First-principles data

interstitial vanadium inside the layer in free-standing monolayer 2H-MoS2 by r2SCAN+rVV10 + spin-orbit coupling (remark: the same atoms are lower as another defect; such values missed their lab check) => trap level E_t − E_v (+1/0) 0.29 eV, trap depth E_c − E_t (+1/0) 1.44 eV, vacuum-aligned ε(+1/0) -5.84 eV, trap level E_t − E_v (0/-1) 1.16 eV, trap depth E_c − E_t (0/-1) 0.57 eV, vacuum-aligned ε(0/-1) -4.97 eV
β-Si3N4, point defect Re_Si, spin-polarized, total moment 1 μB at charge state +2 and 2 μB at charge state +1 by DD-r2SCAN => trap level E_t − E_v (+2/+1) 1.14 eV, trap depth E_c − E_t (+2/+1) 5.81 eV
YAl3N4 (Cm), point defect F_i, ordered phase of the alloy by DD-RSH-CAM (remark: a lower state may be missing; the guest may have taken a host atom's site; this method missed its lab check) => trap level E_t − E_v (+2/+1) 1.53 eV, trap depth E_c − E_t (+2/+1) 2.74 eV, trap level E_t − E_v (+1/-1) 2.18 eV, trap depth E_c − E_t (+1/-1) 2.08 eV
polar orthorhombic ZrO2, point defect C_i by DD-RSH-CAM (remark: a lower state may be missing; this method missed its lab check) => trap level E_t − E_v (+4/+2) 3.63 eV, trap depth E_c − E_t (+4/+2) 2.84 eV, trap level E_t − E_v (+2/0) 4.11 eV, trap depth E_c − E_t (+2/0) 2.35 eV, trap level E_t − E_v (0/-2) 4.14 eV, trap depth E_c − E_t (0/-2) 2.33 eV
m-HfO2, (F_i–H_i) defect complex, spin-polarized, total moment 1 μB at charge state +1 and 0 μB at charge state 0 by HISS (remark: this method missed its lab check) => trap level E_t − E_v (+1/0) 1.45 eV, trap depth E_c − E_t (+1/0) 5.13 eV
double Se vacancy on adjacent sites, one on each face of the sheet, in unsupported monolayer 1T-ZrSe2 by DFT-HSE06 (remark: a shallow level, mostly set by the cell's size; depends on the cell's size; an unsure charge correction; such values missed their lab check) => trap level E_t − E_v (+2/+1) 0.76 eV, trap depth E_c − E_t (+2/+1) 0.44 eV, vacuum-aligned ε(+2/+1) -5.42 eV
diamond cubic Si, (Ge_Si–N_Si) defect complex, lowest-energy configuration for each charge state by DFT-r2SCAN => trap level E_t − E_v (0/-1) 0.62 eV, pressure coefficient of ε(0/-1) − E_V -16 meV/GPa, ∂(E_CBM − ε(0/-1))/∂P -2 meV/GPa
a vacancy of W in free-standing monolayer WS2 (2H) under 2% biaxial tension by r2SCAN+rVV10 + spin-orbit coupling (remark: such values missed their lab check) => trap level E_t − E_v (-1/-2) 1.81 eV, trap depth E_c − E_t (-1/-2) -0.38 eV, vacuum-aligned ε(-1/-2) -3.98 eV
rutile MgF2 (P42/mnm), Sn on Mg's site by r2SCAN with HSE06 band edges (remark: a charge may not be stable; the host's gap may be too narrow) => trap level E_t − E_v (+1/0) 4.49 eV, trap depth E_c − E_t (+1/0) 4.98 eV
hexagonal La2O3 (P-3m1), point defect Gd_La by DD-RSH-CAM (remark: r2SCAN misplaces the host's 4f levels; the host's gap may be too wide; the carriers may be the host's own) => trap level E_t − E_v (0/-1) 5.68 eV, trap depth E_c − E_t (0/-1) 0.60 eV
zinc-blende GaP (F-43m), vacancy of P next to interstitial H, in its lowest form at each charge by DD-r2SCAN (remark: not checked against measurements) => trap level E_t − E_v (0/-1) 1.61 eV, pressure coefficient of ε(0/-1) − E_V 8 meV/GPa, ∂(E_CBM − ε(0/-1))/∂P -26 meV/GPa
bixbyite In2O3 (Ia-3), S on O's site, net spin 0 μB at charge +2 and 1 μB at charge +1 by DFT-r2SCAN (remark: one charge is never the lowest (negative U); this method missed its lab check) => trap level E_t − E_v (+2/+1) 1.09 eV, trap depth E_c − E_t (+2/+1) 0.58 eV
free-standing 2H-WSe2 monolayer with Nb at the W site by rev-vdW-DF2 (remark: depends on the cell's size; a carrier spreads over the cell; such values missed their lab check) => trap level E_t − E_v (0/-1) 0.43 eV, trap depth E_c − E_t (0/-1) 1.17 eV, vacuum-aligned ε(0/-1) -4.88 eV
B-Ta2O5 (C2/c), point defect C_O, 8f Wyckoff site, 2 Ta neighbours, mean distance 1.92 Å by DFT-HSE06 (remark: an unsure finite-size correction; the host's gap is unsure) => trap level E_t − E_v (+6/+4) 2.82 eV, trap depth E_c − E_t (+6/+4) 1.94 eV
cubic GaAs, point defect As_Ga, spin-polarized, total moment 0 μB at charge state +2 and 1 μB at charge state +1 by HISS (remark: this method missed its lab check) => trap level E_t − E_v (+2/+1) 0.68 eV, trap depth E_c − E_t (+2/+1) 1.03 eV
anatase (TiO2), point defect Sn_Ti by DD-RSH-CAM (remark: a charge may not be stable) => trap level E_t − E_v (+1/0) 1.33 eV, trap depth E_c − E_t (+1/0) 3.33 eV
wurtzite GaN, point defect Cl_i by r2SCAN with HSE06 band edges (remark: a lower state may be missing; the host's gap may be too narrow) => trap level E_t − E_v (+1/-1) 2.63 eV, trap depth E_c − E_t (+1/-1) 0.58 eV
4H-SiC (P63mc), Cr on C's site, on the 2a site with 4 Si neighbours at a mean 1.89 Å by r2SCAN with HSE06 band edges (remark: less sure for a partly filled d or f shell; the host's gap may be too narrow; this method missed its lab check) => trap level E_t − E_v (+2/+1) 0.72 eV, trap depth E_c − E_t (+2/+1) 2.42 eV, trap level E_t − E_v (+1/0) 2.14 eV, trap depth E_c − E_t (+1/0) 1.00 eV, trap level E_t − E_v (0/-1) 2.89 eV, trap depth E_c − E_t (0/-1) 0.25 eV [lab value: SiC (4H, P63mc): defect level below the conduction band 0.74 eV (for Cr, donor, deeper level), defect level below the conduction band 0.15 eV (for Cr, donor), defect level below the conduction band 0.15 eV (for Cr, acceptor)]
single Bi atom adsorbed on a suspended h-BN monolayer by DFT-HSE06 (remark: such values missed their lab check) => trap level E_t − E_v (+1/0) 0.53 eV, vacuum-aligned ε(+1/0) -6.04 eV, trap level E_t − E_v (0/-1) 5.07 eV, vacuum-aligned ε(0/-1) -1.50 eV
cubic Sc2O3 (Ia-3), (V_Sc–H_i) defect complex, lowest-energy configuration for each charge state by DFT-r2SCAN (remark: the pair may not be bound; its two charges lie on unlike sites or axes; not checked against measurements) => trap level E_t − E_v (-2/-4) 4.34 eV, pressure coefficient of ε(-2/-4) − E_V 34 meV/GPa, ∂(E_CBM − ε(-2/-4))/∂P -25 meV/GPa
free-standing 2H-MoTe2 monolayer with Cu at the Mo site by dielectric-dependent range-separated hybrid r2SCAN (remark: such values missed their lab check) => trap level E_t − E_v (0/-1) 1.09 eV, trap depth E_c − E_t (0/-1) 0.81 eV, vacuum-aligned ε(0/-1) -4.31 eV
an adatom of H on free-standing monolayer GeS (puckered) by DFT-HSE06 (remark: one charge is never the lowest in HSE06 (negative U); such values missed their lab check) => trap level E_t − E_v (+1/0) 1.67 eV, trap depth E_c − E_t (+1/0) 0.79 eV, vacuum-aligned ε(+1/0) -3.92 eV, trap level E_t − E_v (0/-1) 1.20 eV, trap depth E_c − E_t (0/-1) 1.26 eV, vacuum-aligned ε(0/-1) -4.39 eV
adatom of O on free-standing pentagonal monolayer PdSe2 by r2SCAN+rVV10 (remark: the carrier is lower when delocalised; such values missed their lab check) => trap level E_t − E_v (0/-1) 2.01 eV, trap depth E_c − E_t (0/-1) -0.40 eV, vacuum-aligned ε(0/-1) -3.60 eV
B on S's site in free-standing monolayer 1T-HfS2 by r2SCAN+rVV10 (remark: depends on the cell's size; such values missed their lab check) => trap level E_t − E_v (0/-2) 1.78 eV, trap depth E_c − E_t (0/-2) -0.16 eV, vacuum-aligned ε(0/-2) -4.92 eV